First-principles data

Task: estimate the hybrid DFT (HSE06) result for a Ca substitutional on Hf (CaHf) in HfO₂ (P4₂/nmc, tetragonal).
Answer: displacement of the Ca atom from the lattice site (charge 0) 0.11 Å

Task: estimate the r2SCAN+rVV10 result for the band of the Mo-Cl stretch of Cl bonded to Mo (one mode per cell) at the reacting site after the step O-H* + (O)2MoCl3* → (O)3MoCl2* + HCl (earlier: MoCl5 binds at O-H and loses Cl as HCl, then the grafted group loses Cl as HCl to another O-H) on a-SiO₂ with 4.1 surface OH sites per nm² (computational cell 1.5 nm² in area) (remark: one small patch, and a learned potential made the glass; the product may have lower forms; less sure, as it couples to atoms that were held).
Answer: share of the named motion in the band 77 %